{"compound": "hydroxylated monoclinic HfO2(-111) with terminal and bridging OH densities of 2.3 and 2.3 nm⁻² respectively", "system": "band of the bend of OH bonded to two Hf (the 3rd highest in wavenumber of 4 such; one mode per cell) at the reacting site after the step O-H* + Hf(OMe)4 → O-Hf(OMe)3* + MeOH, 1.3 nm² cell", "method": "r2SCAN+rVV10", "remark": "such values missed their lab check in r2SCAN+rVV10; the product may have lower forms", "harmonic wavenumber [cm⁻¹]": 849, "harmonic band position after H → D exchange [cm⁻¹]": 614}
{"compound": "amorphous indium gallium zinc oxide with an atomic ratio of In:Ga:Zn = 5:1:3", "system": "Zn atom (bonded to 4 O; 3.70 Å from the defect) at an O vacancy (charge +2; the missing O was bonded to 4 In; nearest metals In at 2.1 Å, In at 2.4 Å, In at 2.5 Å, In at 2.6 Å and Zn at 3.7 Å)", "method": "HSE06 on r2SCAN geometries", "remark": "such values missed their lab check; a learned potential made the glass", "⁶⁷Zn C_Q [MHz]": 20.7}
{"compound": "Ta", "space_group": "#229", "system": "self-supporting film (orientation (110), thickness 3.04 nm), 13 atomic layers, 300 K, current along [001]", "method": "PBEsol + non-self-consistent spin-orbit coupling on rescaled r2SCAN geometries", "remark": "not checked against measurements; a lower magnetic state may have been missed", "width-normalised ballistic conductance for a chemical potential shift of -0.2 eV [G₀/nm]": 73.7, "width-normalised ballistic conductance for a chemical potential shift of -0.1 eV [G₀/nm]": 70.9, "width-normalised ballistic conductance for a chemical potential shift of +0.1 eV [G₀/nm]": 62.6, "width-normalised ballistic conductance for a chemical potential shift of +0.2 eV [G₀/nm]": 59.3}
{"compound": "a Si dangling bond (backed by two O and one Si) near the interface of SiO2 on Si(001) (model 2)", "system": "0.9 Å into the amorphous SiO2 from interface 1, total charge 0, reaction: Si-H → bare Si + H in a nearby bond", "method": "HISS", "remark": "one path at one site in one model; more than one step, with one saddle converged; the same calculation in HSE06 missed its lab check", "forward energy barrier [eV]": 3.30, "reverse reaction barrier [eV]": 0.46}
{"compound": "Si", "system": "arsenic at an interstitial site (As_i), charge 0, spin 1/2, about Cs symmetry, nucleus: Si with 4 Si at 2.32 to 2.36 Å, 4.72 Å from the atom with the most spin, mean of 2 alike", "method": "DD-PBE0 on HSE06 geometries", "remark": "the isotropic part lacks core polarization", "²⁹Si isotropic hyperfine coupling constant [MHz]": -44.3, "²⁹Si anisotropic HFCC A_aniso (A∥ = A_iso + 2A_aniso) [MHz]": -4.16}
{"compound": "wurtzite AlN with Y on 33.3% of the cation sites", "system": "stress-free, one quasi-random Al32Y16N48 cell, single domain", "method": "DFT (r2SCAN)", "remark": "not checked against measurements", "piezoelectric tensor element e33 [C/m2]": 2.04, "piezoelectric tensor element e31 [C/m2]": -0.80, "piezoelectric tensor element e15 [C/m2]": -0.41, "thin-film piezoelectric stress constant e31,f (clamped) [C/m2]": -1.87}
{"compound": "SiBr2N(CH3)2 adsorbed on Si-terminated t-MoSi2(112)", "method": "rev-vdW-DF2", "remark": "this method missed its lab check", "formation energy with respect to gaseous CH4, NH3, SiH4, HBr and H2 [eV]": -1.98}
{"compound": "Ge", "space_group": "#227", "system": "interstitial O atom at an intrinsic stacking fault (ISF) on (111), charge 0", "method": "r2SCAN (VASP)", "Bader charge of O at the lowest-energy site in the fault [e]": -1.2, "d_min(O–Ge) at the minimum-energy site in the fault [Å]": 1.790, "Bader charge of O far from the fault [e]": -1.2, "d_min(O–Ge) far from the fault [Å]": 1.789, "relaxation volume at a bulk-like site far from the fault plane [Å3]": 13.5}
{"compound": "CHCHCHCHCHCC/Cu(111)", "method": "rev-vdW-DF2", "minimum adsorbate–surface C–Cu distance [Å]": 1.97, "length of the longest C-C bond within the adsorbed species [Å]": 1.41}
{"compound": "amorphous In2O3 containing one interstitial O2 molecule", "system": "charge -2, as a peroxide ion, with O bonded to In at 2.24 Å, In at 2.35 Å, In at 2.51 Å, and O bonded to In at 2.28 Å, In at 2.28 Å", "method": "DFT (r2SCAN)", "remark": "a learned potential made the glass", "O–O bond distance [Å]": 1.490, "harmonic frequency of the defect's highest localized mode with the host clamped [cm⁻¹]": 847, "mean Bader charge on those oxygen atoms [e]": -0.71}
{"compound": "bare (10-10) face of AlN", "system": "Cl atom (bonded to Hf, and to Al of the surface; one of 4 alike) of intact adsorbed HfCl4, coverage 1.08 per nm²", "method": "HSE06 ΔSCF on r2SCAN+rVV10 geometries", "remark": "not checked against measurements", "ΔEB(Cl 2p3/2) relative to Hf-bonded Cl in HfCl4 gas [eV]": -1.69}
{"compound": "wurtzite GaN with Zn on 8.33% of the cation sites and Si on 8.33% of the cation sites", "system": "(0001) film at 0% biaxial strain, one quasi-random Ga40Zn4Si4N48 cell, single domain", "method": "r2SCAN+rVV10", "e33 (clamped-ion) [C/m2]": -0.85, "ion-relaxation contribution to e33 [C/m2]": 1.60, "clamped-ion component C33 of the elastic tensor [GPa]": 472}
{"compound": "amorphous SiO2 with 4.1 OH per nm²", "system": "N atom (in C7H18NSi, which has no bond to the surface; bonded to H, 2 C and Si; donating an H bond to O) of reacted trimethyl(pyrrolidino)silane (turned into C7H18NSi (with H from the slab, with no bond to the surface)), coverage 0.69 per nm²", "method": "r2SCAN on r2SCAN+rVV10 geometries", "remark": "one small patch, and a learned potential made the glass; the surface is metastable, as it has a lower form; other products may be lower", "Bader effective charge of nitrogen in the ground state [e]": -1.43, "final-state partial charge on N from Bader analysis, including the charge of the core hole [e]": -1.30, "gain in QTAIM electron population of the adsorbate due to the core hole (exaggerates the charge transfer)": 0.10}
{"compound": "•C≡Si3 center with H added close to the SiO2/4H-SiC{0001} interface of model 3", "system": "0.9 Å into the 4H-SiC from interface 2, the C face, (000-1), of 4H-SiC against SiO2", "method": "DFT (r2SCAN)", "remark": "one site in one model; a lower structure may be missing; the same calculation in HSE06 missed its lab check", "binding energy (positive if bound) relative to interstitial H 5.0 Å into the 4H-SiC (Fermi level at the VBM of 4H-SiC) [eV]": 2.86, "binding energy (positive if bound) relative to interstitial H 5.0 Å into the 4H-SiC (Fermi level at mid-gap of 4H-SiC) [eV]": 4.16, "binding energy (positive if bound) relative to interstitial H 5.0 Å into the 4H-SiC (Fermi level at the CBM of 4H-SiC) [eV]": 2.13}
{"compound": "zinc-blende GeSi", "space_group": "F-43m", "system": "W on Ge's site, ordered model, neutral, 2 unpaired electrons, 1e20 defects/cm³", "method": "r2SCAN + T-matrix and Boltzmann transport", "remark": "this method missed its lab check; leaves out scattering by the defect's spin or reorientation; the real, disordered material conducts heat much less well", "mean phonon-defect scattering rate at 0.5 THz (force-constant perturbation only) [ns⁻¹]": 0.018, "mean phonon-defect scattering rate at 1 THz (force-constant perturbation only) [ns⁻¹]": 0.29, "mean phonon-defect scattering rate at 1.5 THz (force-constant perturbation only) [ns⁻¹]": 1.7, "mean phonon-defect scattering rate at 2 THz (force-constant perturbation only) [ns⁻¹]": 7.3, "mean phonon-defect scattering rate at 3 THz (force-constant perturbation only) [ns⁻¹]": 59, "mean phonon-defect scattering rate at 4 THz (force-constant perturbation only) [ns⁻¹]": 41}
{"compound": "amorphous Al2O3 with 7.2 OH per nm²", "system": "reaction O-H* + MoOF4 → O-MoOF3* + HF at a full inhibitor layer of (dimethylamino)trimethylsilane (bound by SiMe3(NMe2) + H* → SiC3H9* + C2H7N; 2.7 per nm²), 1.11 nm² cell, gas at 10 Pa", "method": "transition-state theory on r2SCAN+rVV10", "remark": "not checked against measurements; one patch of a glass that a learned potential made; the slab has a lower form; with estimated vibrations", "log10 of the site-normalised net rate (s⁻¹) at 250 °C, parallel reactions not considered": -2.9, "log10 of the site-normalised net rate (s⁻¹) at 400 °C, parallel reactions not considered": -2.3, "log10 of the site-normalised net rate (s⁻¹) at 550 °C, parallel reactions not considered": -1.8}